Calculated properties

1. yttrium impurity at the CSL Σ5 (310)[001] symmetric tilt boundary in fcc copper, 1 solute atom per 0.81 nm²: RPBE (remark: the same calculation in r2SCAN missed its lab check) lowest segregation energy, referenced to a substitutional site in bulk Cu (negative values favour segregation) -1.95 eV